DFT results

1. rhombohedral ordered Cu₄Se₁.₅S₁.₅ (R-3m, #166): r²SCAN unscreened Drude ħω_p 2.02 eV, lowest plasmon frequency 1.85 eV, width of the transparent window on the high-energy side of the plasmon 0.00 eV, solar-weighted absorptance of an optically thick sample 52 %, light transmittance τv of a 10 nm layer 76 %, hyperbolic bandwidth 0.00 eV
2. orthorhombic Ga₃La₂ (Cmcm, #63): r²SCAN unscreened Drude ħω_p 2.29 eV, lowest unscreened intraband plasma energy over electric-field directions 1.76 eV, lowest plasmon frequency 12.72 eV, solar-weighted absorptance of an optically thick sample 49 %, light transmittance τv of a 10 nm layer 24 %, hyperbolic bandwidth 0.00 eV